Calculated properties

silicon carbide in P6$_{3}$/mmc
functional: non-SCC DFTB (tight binding)
energy relative to the R3m structure: 1119 meV/atom